1. cubic Ru$_{4}$Cu$_{3}$NiP$_{4}$ (space group #215), in the unit cell of Ru$_{4}$NiPd$_{3}$P$_{4}$: SevenNet-0 (machine-learned potential) frequency of the lowest Γ-point optical mode (negative values denote imaginary frequencies) 42.54 1/cm
2. wurtzite cadmium selenide, ε$_{biax}$ = +2% in the (10$\bar{1}$0) plane, all other strains zero: HSEsol frequency of the lowest Γ-point optical mode (negative values denote imaginary frequencies) 39.44 1/cm
3. monoclinic CuAgGa$_{2}$Br$_{8}$ (space group #5), at 1.5 GPa: GGA-PBEsol frequency of the lowest Γ-point optical mode (negative values denote imaginary frequencies) 30.99 1/cm, mean electronic dielectric constant ε$_{∞}$ 4.309, long-wavelength refractive index n$_{∞}$ averaged over polarisation directions 2.076
4. orthorhombic PbZn$_{3}$Se$_{3}$Te (space group #25): GGA-PBEsol frequency of the lowest Γ-point optical mode (negative values denote imaginary frequencies) 15.41 1/cm